Compound	Symmetry	Functional	Remark	Result
monoclinic KBi₂NbO₆	No. 12	r²SCAN+rVV10+SOC	-	hole mass (harmonic mean over directions) 2.273 m_e
tetragonal Na₂TlPO₄	No. 121	AM05	doubtful	hole mass (harmonic mean over directions) 0.907 m_e
orthorhombic Ba₄BiAsO₈	No. 65	rev-vdW-DF2	-	hole mass (harmonic mean over directions) 1.224 m_e
BeInAlSeS3	P1	r²SCAN	doubtful	hole mass (harmonic mean over directions) 1.667 m_e
cubic Rb₂LuInI₆	No. 225	LDA (VWN)	-	hole mass (harmonic mean over directions) 0.481 m_e
monoclinic K₂GaInO₄	No. 10	r²SCAN+D3(BJ)-ATM	doubtful	hole mass (harmonic mean over directions) 1.375 m_e
Hf3S5Te	R3	rVV10	-	hole mass (harmonic mean over directions) 0.415 m_e; shear modulus (Hill average) 21.70 GPa; Young's modulus (Hill average) 53.55 GPa; elastic constant C11 119.7 GPa; elastic constant C12 23.35 GPa; elastic constant C13 9.27 GPa
trigonal Ca₂CdZn₃Te₆	No. 156	r²SCAN	-	hole mass (harmonic mean over directions) 0.377 m_e
SrPbSO6	P312	optB86b-vdW	-	hole mass (harmonic mean over directions) 4.302 m_e
Mg3Zn2Se2Te3	Imm2	HSE	doubtful	hole mass (harmonic mean over directions) 0.431 m_e
Ca3HgF8	Pm-3m	GGA-PBEsol	-	hole mass (harmonic mean over directions) 2.293 m_e; shear modulus (Hill average) 34.58 GPa; Young's modulus (Hill average) 92.07 GPa; highest zone-centre vibration of the computed cell 390.2 cm⁻¹; energy of mixing from CaF2 and HgF2 in the Fm-3m structure 1.885 meV/atom; Poisson's ratio (Hill average) 0.331
orthorhombic B₃NP₂	No. 44	GGA-PBEsol	-	hole mass (harmonic mean over directions) 0.283 m_e; shear modulus (Hill average) 189.9 GPa; Young's modulus (Hill average) 436.5 GPa; Poisson's ratio (Hill average) 0.149; Vickers hardness (empirical estimate) 28.67 GPa
rhombohedral Rb₃LuCl₆	No. 148	optPBE-vdW	doubtful	hole mass (harmonic mean over directions) 1.595 m_e
orthorhombic PbSn₂S₂Se	No. 36	OFR2	-	hole mass (harmonic mean over directions) 0.430 m_e
Al2S2Se	I41md	HSE	-	hole mass (harmonic mean over directions) 1.849 m_e; shear modulus (Hill average) 21.37 GPa; Young's modulus (Hill average) 52.18 GPa; elastic constant C11 75.49 GPa; elastic constant C12 10.48 GPa; elastic constant C13 14.11 GPa
AgAl3As2Se2	P-4m2	GGA-PBEsol	-	hole mass (harmonic mean over directions) 0.304 m_e; shear modulus (Hill average) 25.70 GPa; Young's modulus (Hill average) 68.29 GPa; elastic constant C11 112.0 GPa; elastic constant C12 32.58 GPa
tetragonal La₃O₄I	No. 123	r²SCAN+D3(BJ)-ATM	doubtful	hole mass (harmonic mean over directions) 2.115 m_e
tetragonal Be₂Mg₂SeTe₃	No. 115	HSE	doubtful	hole mass (harmonic mean over directions) 0.412 m_e
rhombohedral Cs₄KH₅	No. 166	r²SCAN	doubtful	hole mass (harmonic mean over directions) 0.795 m_e
monoclinic InAlGa₂O₆	No. 8	r²SCAN	-	hole mass (harmonic mean over directions) 2.925 m_e; highest zone-centre vibration of the computed cell 753.3 cm⁻¹; energy of mixing from InAl3O6 and InGa3O6 in the Cm structure 5.225 meV/atom
monoclinic Sn₂Ge₂SSe₃	No. 6	MS1	-	hole mass (harmonic mean over directions) 0.434 m_e
trigonal YAgS₂	No. 156	TASK	-	hole mass (harmonic mean over directions) 1.091 m_e
AlSiSe	R-3m	optB88-vdW	-	hole mass (harmonic mean over directions) 0.345 m_e
tetragonal MgB₂S₄	No. 87	r²SCAN	-	hole mass (harmonic mean over directions) 0.666 m_e